When titanium monosulfide (space group P6_3/mmc, hexagonal) is calculated with r²SCAN+rVV10, from the optical spectrum, the plasma frequency of the conduction electrons is 3.38 eV.
When the Ca-Sc-Ni compound CaSc3Ni8 (space group R3m, rhombohedral) is calculated with r²SCAN, from the optical spectrum, the plasma frequency of the conduction electrons is 3.11 eV.
We ran PBEsol, from the optical spectrum on ordered SiTe0.5Se0.5 (space group Pm, monoclinic) (wavelength: 633, thickness: 10) and found that its plasma frequency of the conduction electrons is 2.11 eV.
When cobalt hafnium nitride (CoHf6N4) (space group Cmcm, orthorhombic) is calculated with r²SCAN, from the optical spectrum, the plasma frequency of the conduction electrons is 3.39 eV.
We ran r²SCAN, from the optical spectrum on holmium sulfide (Ho5S7) (space group C2/m, monoclinic) and found that its plasma frequency of the conduction electrons is 2.23 eV.
We ran r²SCAN, from the optical spectrum on the Sr-Zn compound Sr3Zn8 (space group Immm, orthorhombic) and found that its plasma frequency of the conduction electrons is 4.76 eV.
When nickel zinc antimonide (Ni5Zn2Sb) (space group I4/mmm, tetragonal) is calculated with r²SCAN, from the optical spectrum, the plasma frequency of the conduction electrons is 4.59 eV.
We ran r²SCAN+rVV10, from the optical spectrum on the Re-Pd compound RePd3 (space group C2/m, monoclinic) and found that its plasma frequency of the conduction electrons is 3.87 eV.
When AlNb4C3 MAX phase is calculated with r²SCAN, from the optical spectrum, the plasma frequency of the conduction electrons is 3.05 eV.
When tetradymite-type Hf2PTe2 is calculated with r²SCAN+rVV10, from the optical spectrum, the plasma frequency of the conduction electrons is 3.87 eV.
When Co2Al2Si (space group P-3m1) is calculated with r²SCAN, from the optical spectrum, the plasma frequency of the conduction electrons is 5.02 eV.
When strontium platinum phosphide (SrPt6P2) (space group Pa-3, cubic) is calculated with r²SCAN, from the optical spectrum, the plasma frequency of the conduction electrons is 1.94 eV.
When tungsten manganese carbide (W3Mn20C6) (space group R-3m, rhombohedral) is calculated with r²SCAN, from the optical spectrum, the plasma frequency of the conduction electrons is 1.31 eV.
We ran r²SCAN+rVV10, from the optical spectrum on Bi3SbTe2 (space group C2/c, monoclinic) and found that its plasma frequency of the conduction electrons is 7.14 eV.
When scandium germanide (Sc11Ge10) (space group I4/mmm, tetragonal) is calculated with r²SCAN, from the optical spectrum, the plasma frequency of the conduction electrons is 1.32 eV.
When bismuth gallium telluride (Bi2Ga2Te5) (space group P-3m1, trigonal) is calculated with r²SCAN, from the optical spectrum, the plasma frequency of the conduction electrons is 3.05 eV.
When cubic VBaO3 is calculated with r²SCAN, from the optical spectrum, the plasma frequency of the conduction electrons is 3.10 eV.
We ran r²SCAN, from the optical spectrum on NpBi3 (space group Pm-3m) and found that its plasma frequency of the conduction electrons is 5.61 eV.
We ran r²SCAN, from the optical spectrum on the Sm-Fe-Co compound SmFeCo (space group Imma, orthorhombic) and found that its plasma frequency of the conduction electrons is 3.30 eV.
When the Cs-Au-Sn compound Cs4Au7Sn2 (space group R-3m, rhombohedral) is calculated with r²SCAN, from the optical spectrum, the plasma frequency of the conduction electrons is 2.35 eV.
When Hf3O (space group R-3c) is calculated with r²SCAN, from the optical spectrum, the plasma frequency of the conduction electrons is 2.21 eV.
We ran r²SCAN, from the optical spectrum on Nb5Si3B (space group P6_3/mcm, hexagonal) and found that its plasma frequency of the conduction electrons is 3.52 eV.
When zirconium molybdenum nitride (ZrMo3N4) (space group Pm-3m, cubic) (wavelength: 633, thickness: 10) is calculated with PBEsol, from the optical spectrum, the plasma frequency of the conduction electrons is 7.07 eV.
We ran r²SCAN, from the optical spectrum on cesium lithium arsenide (Cs2Li2As) (space group I4/mmm, tetragonal) and found that its plasma frequency of the conduction electrons is 1.72 eV.
We ran r²SCAN, from the optical spectrum on calcium manganese iron nitride (Ca8MnFe2N8) (space group C2/m, monoclinic) and found that its plasma frequency of the conduction electrons is 1.16 eV.
When thulium antimonide (Tm3Sb) (space group P4_2/n, tetragonal) (wavelength: 633, thickness: 10) is calculated with PBEsol, from the optical spectrum, the plasma frequency of the conduction electrons is 1.54 eV.
When L11 CuNi is calculated with r²SCAN, from the optical spectrum, the plasma frequency of the conduction electrons is 5.71 eV.
When the Rh-Cu-Ga compound RhCuGa2 (space group Fm-3m, cubic) is calculated with r²SCAN, from the optical spectrum, the plasma frequency of the conduction electrons is 7.63 eV.